Simulation summary

r²SCAN+rVV10 predicts that an m-HfO2 (111) slab in vacuum (P21/c, 4 cation layers) (bare surfaces) (remark: not checked against measurements) has a cation layer 1–2 spacing (surface layer = 1, avg. of both sides) of 2.804 Å and a cation layer 2–3 spacing (surface layer = 1, avg. of both sides) of 2.819 Å.

r²SCAN+rVV10 gives a free-standing (101) film of 8 cation layers cut from polar orthorhombic (Pca21) Hf0.5Zr0.5O2 (polar axis c, Hf and Zr in alternate planes, with 1 × (O replaced by N on the positive face and O replaced by F on the negative face) per 37 Å² cell) (remark: not checked against measurements) an interlayer spacing between cation layers 1 and 2 (numbered from the positively polarized surface) of 1.692 Å, an interlayer spacing between cation layers 2 and 3 (numbered from the positively polarized surface) of 1.819 Å, an interlayer spacing between cation layers 3 and 4 (numbered from the positively polarized surface) of 1.846 Å, an interlayer spacing between cation layers 4 and 5 (numbered from the positively polarized surface) of 1.822 Å, an interlayer spacing between cation layers 5 and 6 (numbered from the positively polarized surface) of 1.788 Å and an interlayer spacing between cation layers 6 and 7 (numbered from the positively polarized surface) of 1.915 Å.

r²SCAN+rVV10 gives a free-standing (110) film of 8 cation layers cut from monoclinic (P21/c) ZrO2 (at -3% biaxial strain, bare) (remark: not checked against measurements) a cation layer 1–2 spacing (surface layer = 1, avg. of both sides) of 1.368 Å, a cation layer 2–3 spacing (surface layer = 1, avg. of both sides) of 2.256 Å, a cation layer 3–4 spacing (surface layer = 1, avg. of both sides) of 1.524 Å and a cation layer 4–5 spacing (surface layer = 1, avg. of both sides) of 2.161 Å.